At the HSE level, SbSe<sub>2</sub> (C2/m) shows a computed minimum direct energy gap of 1.05 eV and a computed fundamental gap including spin–orbit effects of 0.96 eV.
At the r²SCAN level, RbGe<sub>3</sub>As<sub>3</sub> (Pnma) shows a r2SCAN electronic dielectric constant of 10.05.
At the r²SCAN level, the (001) surface of V<sub>5</sub>Pt (C2/m) shows a surface formation energy of 2.86 J m-2.
According to r²SCAN, Fe<sub>2</sub>Ga<sub>3</sub> (P-3m1) has a ρ<sub>calc</sub> of 7.24 g/cm3, an energy relative to competing phases of 8 meV per atom, a cohesive energy of 3.67 eV/atom and an electronic DOS g(E<sub>F</sub>) of 0.30 per eV per atom.
At the r²SCAN level, KBaBiO4 (P4/nmm) shows a magnetic moment per atom of 0.00 μB/atom.
At the r²SCAN level, Dy<sub>5</sub>Ni<sub>2</sub>Sb (I4/mcm) shows a ρ<sub>calc</sub> of 9.12 g/cm3, an energy relative to competing phases of 11 meV per atom and an electronic DOS g(E<sub>F</sub>) of 0.76 per eV per atom.
At the r²SCAN level, Cs<sub>2</sub>CuMnCl<sub>6</sub> (I4/mmm) shows a bulk modulus B<sub>0</sub> of 24 GPa.
According to r²SCAN, ScTiAs (P4/nmm) has a shear elastic modulus of 69 GPa and a Young's modulus of elasticity of 171 GPa.